Simulation summary

At the r²SCAN level, CeEuAgSi3 (Fmmm) shows a field gradient Vzz (Eu) of 0.91 ×10²¹ V/m², a field gradient's asymmetry (Eu) of 0.13, a quadrupole coupling size (Eu) of 19.8 MHz, a highest NQR line (Eu) of 5.93 MHz, a field gradient Vzz (Ag) of 12.0 ×10²¹ V/m² and a field gradient's asymmetry (Ag) of 0.07.
According to r²SCAN, Zr2CoBi (P2_1/m) has a field gradient Vzz (Co) of -4.92 ×10²¹ V/m², a field gradient's asymmetry (Co) of 0.11, a quadrupole coupling size (Co) of 49.9 MHz, a highest NQR line (Co) of 10.7 MHz, a field gradient Vzz (Bi) of 7.69 ×10²¹ V/m² and a field gradient's asymmetry (Bi) of 0.80.
According to r²SCAN, Ta2V4Zn3N3 (C2/c) has a field gradient Vzz (Ta) of 5.06 ×10²¹ V/m², a field gradient's asymmetry (Ta) of 0.15, a quadrupole coupling size (Ta) of 388 MHz and a highest NQR line (Ta) of 83.0 MHz.
At the r2SCAN+rVV10 level, AgNbO(SeO3)2 (Cmcm) shows a field gradient Vzz (Ag) of 12.9 ×10²¹ V/m², a field gradient's asymmetry (Ag) of 0.17, a field gradient Vzz (Nb) of -12.1 ×10²¹ V/m², a field gradient's asymmetry (Nb) of 0.02, a quadrupole coupling size (Nb) of 93.9 MHz and a highest NQR line (Nb) of 15.6 MHz.
At the r²SCAN level, Fe2IrB (Cmcm) shows a field gradient Vzz (Fe) of 1.21 ×10²¹ V/m², a field gradient's asymmetry (Fe) of 0.83, a field gradient Vzz (B) of -0.26 ×10²¹ V/m², a field gradient's asymmetry (B) of 0.18, a quadrupole coupling size (B) of 0.253 MHz and a highest NQR line (B) of 0.127 MHz.
At the r²SCAN level, Sc4Nb2Ga3N3 (C2/c) shows a field gradient Vzz (Nb) of 3.38 ×10²¹ V/m², a field gradient's asymmetry (Nb) of 0.46, a quadrupole coupling size (Nb) of 26.1 MHz and a highest NQR line (Nb) of 4.28 MHz.
At the r²SCAN level, Ni3VSeS3 (R3m) shows a field gradient Vzz (Ni) of 1.96 ×10²¹ V/m², a field gradient's asymmetry (Ni) of 0.29, a quadrupole coupling size (Ni) of 7.67 MHz, a highest NQR line (Ni) of 3.89 MHz, a field gradient Vzz (V) of 0.61 ×10²¹ V/m² and a field gradient's asymmetry (V) of 0.00.
At the r²SCAN level, LaNi2Cu9 (I41/amd) shows a field gradient Vzz (La) of 3.79 ×10²¹ V/m², a field gradient's asymmetry (La) of 0.00, a quadrupole coupling size (La) of 18.9 MHz, a highest NQR line (La) of 4.04 MHz, a field gradient Vzz (Ni) of 1.96 ×10²¹ V/m² and a field gradient's asymmetry (Ni) of 0.79.